DFT results

Within DFT-LDA, Pd$_{2}$Au (P$\bar{3}$m1, no. 164) (at the lattice parameters of AuAg$_{2}$) is found to have a DOS(E$_{F}$) of 1.689 states/eV per atom and an average v$_{F}$ of 2.536 10⁵ m/s.
Within revPBE, SiIn (Fm$\bar{3}$m, no. 225) is found to have a DOS(E$_{F}$) of 0.532 states/eV per atom and an average v$_{F}$ of 11.77 10⁵ m/s.